Computed values

crystal	space group	case	theory	typical Ni–Ni nearest-neighbor distance [angstrom]	typical nearest-neighbor distance from Ni to Cu [angstrom]	typical Cu–Cu nearest-neighbor distance [angstrom]
Cu	Fm-3m	random distribution of Ni on the Cu sublattice, 25.0 per 100 lattice sites	PBEsol	2.46	2.47	2.48